Computed values

r2SCAN+rVV10 run on non-crystalline SiCN hydrogenated to 39 at.% H (cell formula Si36N22C28H54), reaction Si-CH3 + NH3 → Si-NH2 + CH4 of one molecule with one Si-CH3 bond, at one 1.85 Å bond picked for a low product, with the attacked Si bonded to 2 N and 2 C, and the leaving C to 3 H and 1 Si at angles of 108°, 110° and 114° to the bond, with the molecule beside it, before it reacts (remark: the glass is a bond-switching model) finished: distance between the attacked Si and the leaving C = 1.85 Å, r(Si_attacked–N_molecule) = 5.41 Å, separation between the incoming molecule's N and the transferred H = 1.02 Å, r(leaving C···transferred H) = 3.57 Å
r2SCAN+rVV10 run on non-crystalline SiCN hydrogenated to 21 at.% H (cell formula Si46N32C26H28), reaction Si-C + NH3 → Si-NH2 + H-C of one molecule with one Si-C bond, at one 1.96 Å bond picked for a low transition state, with the attacked Si bonded to 1 H and 3 C, and the leaving C to 4 Si at angles of 87°, 99° and 117° to the bond, in the product (remark: the glass is a bond-switching model) finished: distance between the attacked Si and the leaving C = 3.39 Å, r(Si_attacked–N_molecule) = 1.74 Å, separation between the incoming molecule's N and the transferred H = 2.44 Å, r(leaving C···transferred H) = 1.10 Å
r2SCAN+rVV10 run on porous carbon-doped oxide (SiCOH) with a methyl-to-silicon ratio of 2:3 (Si27C18O45H54 supercell), reaction Si-CH3 + H2O → Si-OH + CH4 of one molecule with one Si-CH3 bond, molecule in place ahead of cleavage of one typical 1.84 Å bond, between the attacked Si center with 3 O and 1 C ligands and a leaving C connected to 3 H and 1 Si at 110, 111 and 111 degrees to that bond (remark: the glass is a bond-switching model) finished: distance between the attacked Si and the leaving C = 1.83 Å, r(Si_attacked–O_molecule) = 3.42 Å, separation between the incoming molecule's O and the transferred H = 0.97 Å, r(leaving C···transferred H) = 3.80 Å
r2SCAN+rVV10 run on hydrogenated amorphous silicon carbide (SiC:H) with 42% H (modelled as Si40C44H60), reaction Si-C + H2O → Si-OH + H-C of one molecule with one Si-C bond, at one 1.92 Å bond picked for a low transition state, with the attacked Si bonded to 1 H and 3 C, and the leaving C to 4 Si at angles of 82°, 110° and 130° to the bond, in the product (remark: the glass is a bond-switching model) finished: distance between the attacked Si and the leaving C = 3.16 Å, r(Si_attacked–O_molecule) = 1.67 Å, separation between the incoming molecule's O and the transferred H = 1.92 Å, r(leaving C···transferred H) = 1.10 Å
r2SCAN+rVV10 run on OSG (SiCOH) with a Si-CH2-Si to Si-O-Si ratio of 1:3 (Si32C16O48H32 cell), reaction Si-C + HCl → Si-Cl + H-C of one molecule with one Si-C bond, at one 1.9 Å bond picked for a low product, with the attacked Si bonded to 1 O and 3 C, and the leaving C to 2 H and 2 Si at angles of 108°, 109° and 117° to the bond, in the product (remark: the glass is a bond-switching model) finished: distance between the attacked Si and the leaving C = 3.71 Å, r(Si_attacked–Cl_molecule) = 2.05 Å, separation between the incoming molecule's Cl and the transferred H = 2.97 Å, r(leaving C···transferred H) = 1.09 Å
r2SCAN+rVV10 run on SiOCN (amorphous, 11 at% H, model formula Si40O40N18C10H14), reaction Si-C + H2O → Si-OH + H-C of one molecule with one Si-C bond, at one 1.98 Å bond picked for a low transition state and for a low product, with the attacked Si bonded to 2 O, 1 N and 1 C, and the leaving C to 2 H and 2 Si at angles of 97°, 109° and 140° to the bond, with the molecule beside it, before it reacts (remark: the glass is a bond-switching model) finished: distance between the attacked Si and the leaving C = 1.98 Å, r(Si_attacked–O_molecule) = 4.44 Å, separation between the incoming molecule's O and the transferred H = 0.98 Å, r(leaving C···transferred H) = 4.70 Å
r2SCAN+rVV10 run on methyl-terminated OSG (SiCOH) with Me/Si = 1.0 (Si22C22O33H66 cell), reaction Si-CH3 + H2 → Si-H + CH4 of one molecule with one Si-CH3 bond, molecule in place ahead of cleavage of one typical 1.85 Å bond, between the attacked Si center with 3 O and 1 C ligands and a leaving C connected to 3 H and 1 Si at 110, 111 and 112 degrees to that bond (remark: the glass is a bond-switching model) finished: distance between the attacked Si and the leaving C = 1.85 Å, separation between the Si under attack and the incoming molecule's attacking H = 3.67 Å, H···H distance (attacking atom of the molecule to transferred atom) = 0.74 Å, r(leaving C···transferred H) = 5.20 Å
r2SCAN+rVV10 run on SiBCN (amorphous, 8 at% H, model formula Si28B24N54C8H10), reaction Si-C + HF → Si-F + H-C of one molecule with one Si-C bond, at one 2.01 Å bond picked as typical, with the attacked Si bonded to 2 N and 2 C, and the leaving C to 4 Si at angles of 91°, 115° and 117° to the bond, in the product (remark: the glass is a bond-switching model; the molecule splits at another bond first) finished: distance between the attacked Si and the leaving C = 3.10 Å, r(Si_attacked–F_molecule) = 1.63 Å, separation between the incoming molecule's F and the transferred H = 2.02 Å, r(leaving C···transferred H) = 1.08 Å